orthorhombic Pb3ZrTi2O9 in Pmm2, Mn_{Zr}
functional: the study of a defect (r2SCAN, against HSE06's band edges)
ΔHf of the defect at EF = E_VBM + Eg/2 in its most favorable growth limit: 0.26 eV

monoclinic As2O3 in P21, Mg_{i}
functional: the study of a defect (r2SCAN+rVV10, against HSE06's band edges)
ΔHf of the defect at EF = E_VBM + Eg/2 in its most favorable growth limit: 3.83 eV
interstitial formation energy at mid-gap (elemental reference): -0.64 eV

rhombohedral Y3BiO6 in R-3, Se_{i}
functional: the study of a defect (r2SCAN, against HSE06's band edges)
ΔHf of the defect at EF = E_VBM + Eg/2 in its most favorable growth limit: 1.66 eV
interstitial formation energy at mid-gap (elemental reference): 1.56 eV

tetragonal ordered PbZr0.75Ti0.25O3 in I4mm, Pb_{i}
functional: the study of a defect (r2SCAN, against HSE06's band edges)
ΔHf of the defect at EF = E_VBM + Eg/2 in its most favorable growth limit: 2.33 eV
interstitial formation energy at mid-gap (elemental reference): 2.33 eV

monoclinic Cu2HgIn2S5 in Cm, Rh_{Hg}
functional: the study of a defect (r2SCAN, against HSE06's band edges)
ΔHf of the defect at EF = E_VBM + Eg/2 in its most favorable growth limit: 1.64 eV

BaMgO2 in P3121, interstitial Ni
functional: the study of a defect (r2SCAN, against HSE06's band edges)
ΔHf of the defect at EF = E_VBM + Eg/2 in its most favorable growth limit: 2.17 eV
interstitial formation energy at mid-gap (elemental reference): 2.17 eV

monoclinic Y2MoO6, Ag_{i}
functional: the study of a defect (r2SCAN, against HSE06's band edges)
ΔHf of the defect at EF = E_VBM + Eg/2 in its most favorable growth limit: 3.21 eV
interstitial formation energy at mid-gap (elemental reference): 3.21 eV

triclinic C5H4O2N4 in P-1, Fe_{N}
functional: the study of a defect (r2SCAN+rVV10, against HSE06's band edges)
ΔHf of the defect at EF = E_VBM + Eg/2 in its most favorable growth limit: 1.60 eV

tetragonal BaSe3 in P-421m, La_{Ba}
functional: the study of a defect (r2SCAN, against HSE06's band edges, with one trapped carrier's self-interaction removed)
ΔHf of the defect at EF = E_VBM + Eg/2 in its most favorable growth limit: 0.72 eV

Ti3W2O12 in Pbcn, interstitial K
functional: the study of a defect (r2SCAN, against HSE06's band edges, with one trapped carrier's self-interaction removed)
ΔHf of the defect at EF = E_VBM + Eg/2 in its most favorable growth limit: -0.30 eV
interstitial formation energy at mid-gap (elemental reference): -3.49 eV

orthorhombic AlTaO4 in Pbcn, Ag_{i}
functional: the study of a defect (r2SCAN, against HSE06's band edges, with one trapped carrier's self-interaction removed)
ΔHf of the defect at EF = E_VBM + Eg/2 in its most favorable growth limit: 5.51 eV
E_f(Ag_i) at EF = E_VBM + Eg/2 with μ_Ag at its elemental value: 5.51 eV

cubic ordered ZnTe0.75Se0.25 in P-43m, Li_{Zn}
functional: the study of a defect (r2SCAN+rVV10, against HSE06's band edges)
ΔHf of the defect at EF = E_VBM + Eg/2 in its most favorable growth limit: 0.01 eV